Computed values

compound	case	theory	remark	result
reaction ZrHCpCl2* → ZrCpCl2* + H* on Al-terminated D023-ZrAl3(110)	-	RPBE//rev-vdW-DF2	this method puts whole depositions too far uphill	reaction energy E_rxn, non-interacting separate adsorbates 0.13 eV
otherwise clean GaP(110)	reaction PH2* + H* → PH* + H2(g) (elimination from an adsorbed fragment; the group's H leaves with the other site's H, and its P atom bonds to that site) at two bonded surface atoms (Ga-PH2 and P-H), 1.25 nm² cell	rev-vdW-DF2//r2SCAN+rVV10	not checked against measurements; the surface rearranged as it relaxed	energy of reaction including desorption of the gaseous product 1.00 eV; reaction energy to the adsorbed products, before desorption 0.97 eV; E_des of the gas-phase product 0.04 eV
BHF2* → BF2* + H* on Rh(100)	-	RPBE//rev-vdW-DF2	not checked against measurements	reaction energy E_rxn, non-interacting separate adsorbates -0.67 eV
reaction SiH2Cl2* → SiH2Cl* + Cl* on Si-terminated PtSi(011) (axes b < a < c) precovered with 6.3 Cl per nm²	in-plane cell area 1.58 nm²	r2SCAN+rVV10//rev-vdW-DF2	not checked against measurements; the surface itself rearranges; the layer rearranges into a higher form than its reference, and a lower one may exist	reaction energy E_rxn, non-interacting separate adsorbates 0.76 eV
step in which adsorbed Al(C2H5)2 and adsorbed Ti(CH3)Cl3 react to give adsorbed Al(C2H5)2Cl and adsorbed Ti(CH3)Cl2 on Al-terminated Al3Ti(110)	-	optB88-vdW//rev-vdW-DF2	this method puts whole depositions too far uphill	reaction energy E_rxn, non-interacting separate adsorbates 0.36 eV
reaction HiPr-amd* → iPr-amd* + H* on Al/Cu-terminated η2-CuAl(001) (axes b < c < a)	HiPr-amd: N,N'-diisopropylacetamidine, iPr-amd: N,N'-diisopropylacetamidinate	rev-vdW-DF2	not checked against measurements	reaction energy E_rxn, non-interacting separate adsorbates -0.42 eV
CH3NCH2* → CH3NCH* + H* on Pt(111)	-	RPBE//rev-vdW-DF2	not checked against measurements	reaction energy E_rxn, non-interacting separate adsorbates -0.40 eV
otherwise adsorbate-free InSb(110) surface	reaction C(CH3)3* → H* + CH2C(CH3)2(g) (β-hydride elimination; the group's β H atom goes to the In atom that bore the alkyl) at two bonded surface atoms (In-C(CH3)3 and bare Sb), A = 1.80 nm² per surface cell	RPBE//r2SCAN+rVV10	not checked against measurements	ΔE to the non-interacting products (reaction energy) 0.20 eV
the reaction CH3CH2OH* → CH3CH2O* + H* on Mo(110) precovered with 1.8 CH2CHCHCH2 per nm²	1.12 nm² cell	r2SCAN+rVV10//rev-vdW-DF2	not checked against measurements; the layer has a lower arrangement that the search missed	reaction energy E_rxn, non-interacting separate adsorbates -1.91 eV
Ta(110) with 0.8 F per nm² on its terrace	etch step *TaF + *F → TaF2(g) (the Ta is an adatom, and takes F from the terrace), 1.23 nm² cell	rev-vdW-DF2//r2SCAN+rVV10	not checked against measurements; its electronic state is in doubt; the open-shell product is less sure	reaction energy with the separated products as the final state 4.70 eV
a-SiOₓ (x = 1.5, Si44O66 model)	reaction Si-O + NH3 → Si-NH2 + H-O of one molecule with one Si-O bond, one selected typical bond of 1.62 Å, first shell of 3 O and 1 Si around the attacked Si and 2 Si around the departing O, whose bond angle is 150°	rev-vdW-DF2 on r2SCAN+rVV10 geometries	the same calculation in r2SCAN+rVV10 missed its lab check on reaction energies; the glass is a bond-switching model; other bonds change too	reaction energy ΔE referenced to the isolated molecule and the bare glass, negative if favorable 0.99 eV
dissociation of adsorbed CH3OH into adsorbed CH3 and OH on the (110) surface of tetragonal MoSi2, Mo/Si-terminated	-	optB88-vdW//rev-vdW-DF2	not checked against measurements	reaction energy E_rxn, non-interacting separate adsorbates -0.75 eV
elementary step C2H5* + * → CH3CH* + H* on Ni2Al3(10-11) with Al termination	-	r2SCAN+rVV10//rev-vdW-DF2	not checked against measurements	reaction energy E_rxn, non-interacting separate adsorbates 0.05 eV
a-InGaZnO4	reaction In-O + H2 → In-H + H-O of one molecule with one In-O bond, one scissile bond of 2.2 Å picked for a low-energy TS, attacked In centre bearing 5 O, departing O bearing 2 Zn and 2 In at 103°, 104° and 105° to the scissile bond	rev-vdW-DF2 on r2SCAN+rVV10 geometries	the same calculation in r2SCAN+rVV10 missed its lab check on reaction energies; a learned potential made the glass; other bonds change too; the search is unsure in glasses with a metal; reducing the cations instead may be far more favourable; includes a lasting rearrangement of the glass	reaction energy ΔE referenced to the isolated molecule and the bare glass, negative if favorable 0.00 eV
dimerized Ge(100)-(2×1) with one terminal Ge-H bond per dimer atom	etch step (*Ge)GeBr3 → *GeBr + GeBr2(g) (GeBr2 leaving; once the site has reacted with 2 HBr), simulation cell of 1.28 nm²	HSE06-D3(BJ)//r2SCAN+rVV10	r2SCAN+rVV10 missed its lab check on desorption; may include the relief of strain in an etched pit	reaction energy E_rxn with the separated products as the final state 1.29 eV
the reaction HCOOH* → HCOO* + H* on Ru(10-15) precovered with 0.6 cymene per nm²	1.69 nm² cell, cymene: p-cymene	RPBE//rev-vdW-DF2	not checked against measurements; an adsorbed state may be short-lived; the search may have missed a lower arrangement of the layer	reaction energy E_rxn, non-interacting separate adsorbates -1.31 eV
the reaction HfBr* → Hf* + Br* on Hf/N-terminated HfN(100)	-	rev-vdW-DF2	this method puts whole depositions too far uphill	reaction energy E_rxn, non-interacting separate adsorbates 0.56 eV
(2×1)-reconstructed Si(001) slab with the remaining surface sites capped by Cl atoms	reaction F* + H* → HF(g) (recombinative desorption) at the two atoms of one dimer (Si-F and Ge-H), in-plane supercell area of 2.36 nm²	rev-vdW-DF2//r2SCAN+rVV10	not checked against measurements	energy of reaction including desorption of the gaseous product 2.46 eV; reaction energy to the adsorbed products, before desorption 2.12 eV; E_des of the gas-phase product 0.34 eV
the reaction TaF* → Ta* + F* on Si-terminated TaSi2(10-12) precovered with 2.6 SiCl per nm²	1.53 nm² cell	rev-vdW-DF2	this method puts whole depositions too far uphill	reaction energy E_rxn, non-interacting separate adsorbates 1.40 eV
the reaction Mo(NH3)Cp2* → MoCp2* + NH3* on Mo/N-terminated β-Mo2N(001)	-	r2SCAN+rVV10//rev-vdW-DF2	this method puts whole depositions too far uphill; an adsorbate's ring lies on the surface, and has nearly left its metal; the program warned about an electronic state	reaction energy E_rxn, non-interacting separate adsorbates -0.72 eV
hydroxylated monoclinic HfO2(001) surface bearing 7.6 bridging OH per nm²	reaction O-H* + O-BCl2* → (O)2BCl* + HCl (later ligand exchange; following O-H* + BCl3 → O-BCl2* + HCl; the grafted B is bonded to two O of the surface), in-plane supercell area of 1.06 nm²	HSE06-D3(BJ)//r2SCAN+rVV10	not checked against measurements; the initial surface has a lower form	energy of reaction including desorption of the gaseous product 1.35 eV; reaction energy, separated-product limit, at the best site found 0.67 eV
H loss from adsorbed AlH(CH3)2 to give Al(CH3)2* and H* on Al/Co-terminated CoAl(110) with 14.3 atoms/nm² of predeposited Al	in-plane cell area 0.91 nm²	optB88-vdW//rev-vdW-DF2	this method puts whole depositions too far uphill; it may split as it lands; an adsorbed state may be short-lived	reaction energy E_rxn, non-interacting separate adsorbates 0.12 eV
a-La2Si2O7	reaction Si-O + CH3OH → Si-OCH3 + H-O of one molecule with one Si-O bond, attack at Si with 4 O nearest neighbors, breaking a typical 1.64 Å bond to O, which has 1 Si and 2 La neighbors and bond angles of 95° and 118° with that bond	PBE0-D3(BJ) on r2SCAN+rVV10 geometries	the same calculation in r2SCAN+rVV10 missed its lab check on reaction energies; a learned potential made the glass; other bonds change too; the search is unsure in glasses with a metal; the molecule splits at another bond first	reaction energy ΔE referenced to the isolated molecule and the bare glass, negative if favorable 1.79 eV
a-TiO2	reaction Ti-O + HCl → Ti-Cl + H-O of one molecule with one Ti-O bond, bond selected as typical, Ti–O distance 2.02 Å, first shell of 6 O for the attacked Ti and 3 Ti for the leaving O, Ti–O–Ti angles involving the bond 101°, 138°	rev-vdW-DF2 on r2SCAN+rVV10 geometries	the same calculation in r2SCAN+rVV10 missed its lab check on reaction energies; a learned potential made the glass; other bonds change too; the search is unsure in glasses with a metal; the molecule splits at another bond first; the attacked bond doesn't fully break	reaction energy ΔE referenced to the isolated molecule and the bare glass, negative if favorable 1.21 eV
elementary step CH2CNH* + * → CH2CN* + H* on NiAl(100) with Al termination	-	RPBE//rev-vdW-DF2	not checked against measurements	reaction energy E_rxn, non-interacting separate adsorbates -0.11 eV
CH3CH2I* → C2H5* + I* on Cu(111)	-	optB88-vdW//rev-vdW-DF2	not checked against measurements	reaction energy E_rxn, non-interacting separate adsorbates -0.62 eV
decomposition of HCHO* to HCO* + H* over Ir(111) in the presence of coadsorbed cyclopentadienyl (Cp) at 1.9 nm⁻²	in-plane cell area 1.61 nm²	optB88-vdW//rev-vdW-DF2	not checked against measurements; the layer has a lower arrangement that the search missed	reaction energy E_rxn, non-interacting separate adsorbates -0.55 eV
the reaction CH3C(CH3)NCCHN* → CH3C(CH2)NCCHN* + H* on Co/Si-terminated CoSi2(110)	-	optB88-vdW//rev-vdW-DF2	not checked against measurements	reaction energy E_rxn, non-interacting separate adsorbates 0.42 eV
the reaction SiHN(CH2CH(CH3)(O))(CH3)2* → SiN(CH2CH(CH3)(O))(CH3)2* + H* on Ni(111)	-	RPBE//rev-vdW-DF2	not checked against measurements	reaction energy E_rxn, non-interacting separate adsorbates -0.15 eV
bare cubic TaN(100), distorted	etch step HBr(g) → Br (on 1 Ta) + H (on 1 N) (HBr splitting its H-Br bond, starting over Ta and N), surface area of 1.54 nm² per cell	r2SCAN+rVV10	not checked against measurements; its electronic state is in doubt; the ideal slab's distortion is peculiar to this cell	ΔE from the separated reactants to the product -2.41 eV
OH-terminated amorphous Ta2O5 (4.7 OH/nm²)	reaction O-H* + O-AlCl2* → (O)2AlCl* + HCl (later ligand exchange; following O-H* + AlCl3 → O-AlCl2* + HCl; the grafted Al is bonded to one O and two OH of the surface), A = 1.27 nm² per surface cell	RPBE//r2SCAN+rVV10	not checked against measurements; one patch of a glass that a learned potential made	ΔE to the non-interacting products (reaction energy) 0.92 eV; reaction energy to the adsorbed products, before desorption 0.87 eV; desorption energy of the gas-phase product 0.05 eV
otherwise H-covered diamond(001)-2×1	reaction SiH2(g) → SiH2* (addition to dangling bonds; the Si atom bridges the two sites) at the two atoms of one dimer (bare C and bare C), 1.01 nm² cell	HSE06-D3(BJ)//r2SCAN+rVV10	not checked against measurements; a structure isn't fully relaxed	ΔE_rxn from the separated reactants to the product -4.24 eV